Calculated properties

We ran r2SCAN meta-GGA on Cu diffusion along the Σ13 (31-40)[0001] symmetric tilt grain boundary in hcp Ru (remark: this method missed its lab check) and found that its Q ∥ [0001] (incl. any defect formation) is 2.78 eV, its Q ∥ [5-720] (incl. any defect formation) is 2.94 eV, its change in diffusion activation energy from bulk to boundary (direction of lowest activation energy) is -1.96 eV and its Q_gb,min − Q_bulk + E_seg is -2.68 eV.